DFT results

diamond cubic Si in Fd-3m, Fe–H defect pair (Fe_i–H_i), charge +1, spin 1, about Cs symmetry, nucleus: Fe with 9 Si at 2.30 to 2.83 Å, part of the defect and with the most spin
functional: DFT-HSE06
remark: transition-metal guests' couplings missed their lab check; the orbital term is left out, and may be large
isotropic ⁵⁷Fe hyperfine coupling constant A_iso: -19.1 MHz
b(⁵⁷Fe) in A∥ = a + 2b: -2.78 MHz